{"compound": "Sr2BiF2", "space_group": "No. 139", "system": "(101)-oriented surface, 7.8 Å film", "method": "HSE06", "remark": "doubtful: it includes the strain energy of another functional's geometry", "surface energy [J/m²]": 0.60}
{"compound": "Hf3Zr2Mn", "space_group": "No. 65", "system": "(100)-oriented surface, 7.3 Å film", "method": "MACE-MPA-0 (machine-learned potential)", "surface energy [J/m²]": 1.46}
{"compound": "La2NiAgZn", "space_group": "P21/m", "system": "(001) surface, 13.8 Å film", "method": "HSE06", "remark": "doubtful: it includes the strain energy of another functional's geometry", "surface energy [J/m²]": 0.68}
{"compound": "TiWCu", "space_group": "P4/nmm", "system": "(100) surface, 6.3 Å film", "method": "PET-OMat-S (machine-learned potential)", "surface energy [J/m²]": 2.64}
{"compound": "Mg3VRh4", "space_group": "No. 166", "system": "(10-10)-oriented surface, 5.0 Å film", "method": "PBEsol", "surface energy [J/m²]": 2.06}
{"compound": "CrB-type YSi", "space_group": "Cmcm", "system": "(001) surface, 17.1 Å film", "method": "MACE-MPA-0 (machine-learned potential)", "surface energy [J/m²]": 1.31}
{"compound": "Sn2GeSiO8", "space_group": "Imm2", "system": "(100) surface, 9.7 Å film", "method": "HSE06", "surface energy [J/m²]": 0.97}
{"compound": "USbTe", "space_group": "No. 129", "system": "(100)-oriented surface, 8.5 Å film", "method": "PBEsol", "surface energy [J/m²]": 0.97}
{"compound": "ScPd5Zn4", "space_group": "No. 123", "system": "(110)-oriented surface, 9.0 Å film", "method": "AM05", "remark": "doubtful: it includes the strain energy of another functional's geometry", "surface energy [J/m²]": 1.41}
{"compound": "Rb2NaMnF6", "space_group": "No. 139", "system": "(100)-oriented surface, 5.9 Å film", "method": "HSE06", "surface energy [J/m²]": 0.38}
{"compound": "Cu2SnP2", "space_group": "No. 164", "system": "(11-20)-oriented surface, 3.8 Å film", "method": "PBEsol", "surface energy [J/m²]": 0.71}
{"compound": "magnesium zirconate (MgZrO3)", "space_group": "No. 148", "system": "(10-11)-oriented surface, 8.8 Å film", "method": "HISS", "remark": "doubtful: it includes the strain energy of another functional's geometry", "surface energy [J/m²]": 1.57}
{"compound": "Nb4InB2P", "space_group": "No. 187", "system": "(11-20)-oriented surface, 4.9 Å film", "method": "PET-OMAD-S (machine-learned potential)", "surface energy [J/m²]": 2.61}
{"compound": "rubidium silver bismuth chloride (Rb2AgBiCl6)", "space_group": "No. 87", "system": "(100)-oriented surface, 7.3 Å film", "method": "r2SCAN+D3(BJ)-ATM", "surface energy [J/m²]": 0.29}
{"compound": "Ni4Cu", "space_group": "I4/m", "system": "(110) surface, 11.7 Å film", "method": "BEEF-vdW", "remark": "doubtful: it includes the strain energy of another functional's geometry", "surface energy [J/m²]": 2.33}
{"compound": "Zn3SSe2", "space_group": "No. 9", "system": "(010)-oriented surface, 17.6 Å film", "method": "r2SCAN", "surface energy [J/m²]": 0.48}